Computed values

NbVCN (space group P4/mmm), +2.4% biaxial strain in the (001) plane; PET-OMAD-S (machine-learned potential); elastic strain energy 21.95 meV per atom; average in-plane normal stress (+ tensile, − compressive) 14.26 GPa
Cd₂SeSO₈ (space group Pm), -1% biaxial strain in the (001) plane; SevenNet-0 (machine-learned potential); elastic strain energy 0.806 meV per atom; average in-plane normal stress (+ tensile, − compressive) -0.946 GPa
WTiO₅ (space group Pm), -2% biaxial strain in the (001) plane; GGA-PBEsol (remark: doubtful: two programs disagree under PBEsol); elastic strain energy 13.30 meV per atom
SiMo4Ge7 (space group Pm), +3% biaxial strain in the (001) plane; PET-OMAD-S (machine-learned potential); elastic strain energy 28.26 meV per atom; average in-plane normal stress (+ tensile, − compressive) 9.420 GPa
Na₂Si₂O₅ (space group P4/mmm), +1% biaxial strain in the (100) plane, other dimensions held; MACE-MPA-0+D3(BJ) (machine-learned potential); elastic strain energy 1.743 meV per atom; average in-plane normal stress (+ tensile, − compressive) 2.831 GPa
RuCuAl (space group F-43m), -3% biaxial strain in the (111) plane; GGA-PBE; elastic strain energy 8.294 meV per atom; average in-plane normal stress (+ tensile, − compressive) -2.928 GPa
alpha-As, +2.4% uniaxial strain along [1-100], other dimensions held; LDA; elastic strain energy 5.920 meV per atom; uniaxial stress (tension positive) 3.789 GPa
TiZr₆GeO₁₆ (space group C2), -1.2% biaxial strain in the (001) plane; rigid-ion Morse (force field); elastic strain energy 4.919 meV per atom; average in-plane normal stress (+ tensile, − compressive) -5.395 GPa
SiO₂ (space group Fd-3m), -1% biaxial strain in the (110) plane; PW91; elastic strain energy 2.593 meV per atom; average in-plane normal stress (+ tensile, − compressive) -2.366 GPa
Cd2B2O5 (space group P-1), +1.5% biaxial strain in the (010) plane, other dimensions held; GGA-PBE; elastic strain energy 3.617 meV per atom; average in-plane normal stress (+ tensile, − compressive) 3.240 GPa
beta-Ge3N4 (space group P63/m), +3% biaxial strain in the (0001) plane, other dimensions held; MACE-MPA-0+D3(BJ) (machine-learned potential); elastic strain energy 27.52 meV per atom; average in-plane normal stress (+ tensile, − compressive) 10.87 GPa
rock-salt SnSe (space group Fm-3m), -0.8% biaxial strain in the (001) plane; GGA-PBE; elastic strain energy 1.579 meV per atom; average in-plane normal stress (+ tensile, − compressive) -1.130 GPa
Zn2SSe (space group P3m1), -3.6% biaxial strain in the (0001) plane, other dimensions held; SevenNet-0 (machine-learned potential); elastic strain energy 28.35 meV per atom; average in-plane normal stress (+ tensile, − compressive) -6.196 GPa
18R-ZnS (space group R3m), -0.5% uniaxial strain along [0001]; Stillinger-Weber (force field); elastic strain energy 0.103 meV per atom; uniaxial stress (tension positive) -0.334 GPa
Ba2ZrTiO6 (space group P4/mmm), +0.75% shear strain between [001] and [100]; MACE-MPA-0 (machine-learned potential); elastic strain energy 0.227 meV per atom; σ_shear 0.680 GPa
Li2PdO2 (space group Immm), -0.75% uniaxial strain along [010]; GGA-PBEsol; elastic strain energy 0.328 meV per atom; uniaxial stress (tension positive) -0.982 GPa